Computed values

C2/c CaAl4O7(110) on Fd-3m Ge(111); r2SCAN+rVV10 with HSE06 band edges; valence-band offset (film minus the substrate): -4.27 eV; conduction-band offset (film minus the substrate): 0.93 eV
Hf₅Ga₃/Ga₂AsSb (110) metal-semiconductor junction; r2SCAN with HSE06 band edges (remark: this method failed its lab check); barrier height ΦBn: -0.04 eV; barrier height ΦBp: 0.45 eV
R-3m Bi2Se3(0001) on Cmcm DyCl3(001); r2SCAN+rVV10; interface separation energy: 0.18 J m⁻²; closest atomic contact across the interface: 3.45 Å; interface dipole: 0.02 eV
Y₅Si₃/AlGaN₂ (0001) metal-semiconductor junction; r²SCAN; γ_int: 0.08 J m⁻²
Ni₃Si/diamond (111) metal-semiconductor junction; r2SCAN with HSE06 band edges (remark: this method failed its lab check); barrier height ΦBn: 4.80 eV; barrier height ΦBp: 0.50 eV
film of orthorhombic NiSi (011) on trigonal SnS₂ (0001); r2SCAN+rVV10 (remark: this method failed a lab check: work of separation); interface separation energy: 1.05 J m⁻²
Mo₃Ge/Cd₂SeTe (110) metal-semiconductor junction; r2SCAN with HSE06 band edges (remark: this method failed its lab check); barrier height ΦBn: -0.12 eV; barrier height ΦBp: 1.21 eV
film of cubic TiW (110) [bcc (110)] on cubic Ca₃PN (110); r2SCAN+rVV10 (remark: this method failed a lab check: work of separation); interface separation energy: 1.71 J m⁻²